Pca2₁ HfO₂ with 6.25% Ce on the cation sites, (111) film, -3% biaxial strain, one Hf₃₀Ce₂O₆₄ SQS / r²SCAN+rVV10 / ⟨Z*⟩ of Ce 5.52 e / ⟨Z*⟩ of Hf 5.24 e / ⟨Z*⟩ of O -2.63 e